Q: What does r²SCAN give for an O vacancy holding one H in amorphous Sn-Zn oxide (Sn:Zn = 1:1) (averaged across sites, E<sub>F</sub> at the CBM, relative to half the O<sub>2</sub> and half the H<sub>2</sub> energies) (remark: a learned potential made the glass; not checked against measurements; some of its traps are shallow in r2SCAN, and may ionise in a larger cell)?
A: The E<sub>form</sub>, charge state -1 is 4.39 eV.

Task: estimate the r2SCAN+rVV10//rev-vdW-DF2 result for HCO adsorbed on the Mo(110) surface with 2.3 preadsorbed acetylacetonate ligands per nm² (1.75 nm² cell, acac: acetylacetonate) (remark: the same calculation in rev-vdW-DF2 missed its lab check on clean surfaces; the layer rearranges into a higher form than its reference, and a lower one may exist; the layer has a lower arrangement that the search missed).
Answer: formation energy E<sub>f</sub> with respect to gaseous CH<sub>4</sub>, H<sub>2</sub>O and H<sub>2</sub> 0.70 eV

Task: estimate the RPBE//rev-vdW-DF2 result for CH<sub>3</sub>CCH<sub>2</sub>N(CH<sub>3</sub>)CH<sub>3</sub> adspecies on the Al termination of NiAl(100) (remark: the same calculation in rev-vdW-DF2 missed its lab check).
Answer: formation energy E<sub>f</sub> with respect to gaseous CH<sub>4</sub>, NH<sub>3</sub> and H<sub>2</sub> 4.98 eV

Q: What does r²SCAN give for interstitial H near the interface of SiO2 on Si0.75Ge0.25(001) strained to Si (0.6 Å into the amorphous SiO2 from interface 1, bonded to 1 Si at charge +1, bonded to 1 Si at charge -1, Fermi level at the VBM of Si0.75Ge0.25, against H2 molecules) (remark: one site in one model; includes a wider rearrangement of the stack; not checked against measurements)?
A: The E<sub>form</sub>(q = +1) is -0.14 eV.

Task: estimate the r²SCAN result for nitrogen on the oxygen site near the interface of a-HfO<sub>2</sub> on a-InGaZn<sub>4</sub>O<sub>7</sub> (1.9 Å into the amorphous InGaZn4O7 from interface 2, at a site bonded to 1 Ga + 1 In + 2 Zn, Fermi level at the VBM of amorphous InGaZn4O7, against N2 molecules and O2 molecules) (remark: one site in one model; includes a wider rearrangement of the stack; not converged with the cell's size; not checked against measurements).
Answer: E<sub>form</sub>(q = +3) 1.65 eV, E<sub>form</sub>(q = +2) 3.80 eV, E<sub>form</sub>(q = +1) 4.30 eV, E<sub>form</sub>(q = 0) 4.16 eV and E<sub>form</sub>(q = -1) 4.78 eV

Q: What does r2SCAN+rVV10//rev-vdW-DF2 give for OCHCC(O)O adsorbed on Ir(100) (remark: the same calculation in rev-vdW-DF2 missed its lab check)?
A: The formation energy E<sub>f</sub> with respect to gaseous H<sub>2</sub>O, CH<sub>4</sub> and H<sub>2</sub> is 3.90 eV.

Q: What does rev-vdW-DF2 give for Ru(cyclo[CH2CHCHCHCHCH]) adsorbed on Ru(10-15) precovered with 11.8 O per nm² (1.35 nm² cell) (remark: this method missed its lab check on clean surfaces; the layer rearranges into a higher form than its reference, and a lower one may exist; the search may have missed a lower arrangement of the layer)?
A: The formation energy relative to Ru(s), CH<sub>4</sub>(g) and H<sub>2</sub>(g) is 5.67 eV.

Q: What does r2SCAN+rVV10//rev-vdW-DF2 give for adsorbed CH<sub>3</sub>CH<sub>2</sub>CH<sub>2</sub>CH<sub>2</sub> on Rh(100) (remark: the same calculation in rev-vdW-DF2 missed its lab check)?
A: The energy of formation from CH<sub>4</sub>(g) and H<sub>2</sub>(g) is 1.97 eV.

Task: estimate the RPBE//rev-vdW-DF2 result for SiH<sub>2</sub>I(ads) on (Co,Si)-terminated CoSi(100) with PF<sub>3</sub>(ads) already present at 4.3 nm⁻² (1.17 nm² surface supercell) (remark: the same calculation in rev-vdW-DF2 missed its lab check on clean surfaces).
Answer: formation energy E<sub>f</sub> with respect to gaseous SiH<sub>4</sub>, HI and H<sub>2</sub> -0.32 eV and change in adsorption energy relative to the clean surface (positive = weaker binding) 1.46 eV

Q: What does HSE give for C_i defect near the interface of nitrided SiO<sub>2</sub> on the (11-20) face of 4H-SiC (7.3 Å into the 4H-SiC from interface 2, bonded to 1 C + 2 Si at charge +2, bonded to 1 C + 3 Si at charge -2, Fermi level at the VBM of 4H-SiC, against graphite) (remark: one site in one model; not checked against measurements)?
A: The E<sub>form</sub>(q = +2) is 4.15 eV, the E<sub>form</sub>(q = +1) is 5.03 eV, the E<sub>form</sub>(q = 0) is 6.56 eV, the E<sub>form</sub>(q = -1) is 9.16 eV and the E<sub>form</sub>(q = -2) is 12.01 eV.

Q: What does HISS give for O-vacancy defect near the interface of an amorphous ZrO<sub>2</sub> film on amorphous Al<sub>2</sub>O<sub>3</sub> (2.0 Å into a-ZrO<sub>2</sub> from interface 1, 3 Zr neighbors, E<sub>F</sub> = E<sub>VBM</sub>(a-ZrO<sub>2</sub>), O<sub>2</sub> molecule reference) (remark: one site in one model; the defect moves or rebonds away from this site; not converged with the cell's size; a lower structure may be missing; not checked against measurements)?
A: The E<sub>form</sub>(q = +2) is -3.13 eV.

Task: estimate the rev-vdW-DF2 result for atomic H adsorbed on Si-terminated MnP-type RhSi(011) (axes b < a < c) precovered with 12.6 H per nm² (1.58 nm² cell) (remark: this method missed its lab check on clean surfaces).
Answer: E<sub>form</sub> (ref. H<sub>2</sub>(g)) 0.09 eV and change in adsorption energy relative to the clean surface (positive = weaker binding) 0.38 eV